Calculated properties

Crystal & Space group & Functional & Theoretical E$_{gap}$ with SO coupling [eV] \\
\hline
Au3GeSb & C2/m & r²SCAN & 0.00 \\
Au4 Sr3 & R$\bar{3}$, No. 148 & r²SCAN & 0.00 \\